Compound & Space group & System & Method & Vibrational energy ħω of S in the fixed host (lower of two modes across the path) [meV] & Vibrational energy ħω of S in the fixed host (higher of two modes across the path) [meV] \\
\hline
titanium & P6$_{3}$/mmc & interstitial S (S$_{i}$) diffusion, highest-lying saddle configuration for diffusion in 3D, sulfur neighboured by 6 Ti, host titanium dislodged from lattice sites & r2SCAN meta-GGA & 34 & 60 \\